With r2SCAN, we obtain for a (101) slab of Cu2InAlS4 (I-4, #82) (terminated by Cu over S and Cu, from the bulk band edges) an ionization potential of 5.37 eV.
Calculations on a (110) slab of ordered Ta0.5Nb0.5O2 (C2/m, #12) (terminated by O over O and Ta, from the bulk band edges) with HSE06 yield an ionization potential of 3.91 eV.
With HSE06, we obtain for a (010) slab of GaAlSe3 (Cc, #9) (terminated by a half layer of Ga2Se2 over AlSe2, from the bulk band edges) an ionization potential of 6.68 eV.
Calculations on a (100) slab of In4Te3 (Pnnm, #58) (terminated by In over In and InTe3, from the bulk band edges) with HSE06 yield an ionization potential of 4.18 eV.
Calculations on the (210) surface of CsSrF3 (Pm-3m) (ending in half a plane of CsF over SrF2, from the bulk band edges) with HSE06 yield an ionization potential of 7.93 eV.
With r2SCAN, we obtain for a (010) slab of BaCr10S16 (P-1, #2) (terminated by 2 S over 2 Cr, from the bulk band edges) an ionization potential of 6.77 eV.
Calculations on the (001) surface of SrCu2(SeO3)2Cl2 (P21) (ending in Cu over SeO2Cl, from the bulk band edges) with r2SCAN yield an ionization potential of 6.89 eV.
With HSE06, we obtain for a (11-20) slab of Ga3VO7 (R3m, #160) (terminated by GaO over O, from the bulk band edges) an ionization potential of 9.11 eV.